Calculated properties

detailed balance with unit sticking on RPBE//rev-vdW-DF2 predicts that CH3CCC(CH3)O_ads on molybdenum (110) (remark: the same calculation in rev-vdW-DF2 missed its lab check on binding energies) has a log10 of the desorption rate constant in s⁻¹ (200 °C) of -14.8, a log10 of the desorption rate constant in s⁻¹ (300 °C) of -8.7 and a log10 of the desorption rate constant in s⁻¹ (400 °C) of -4.5.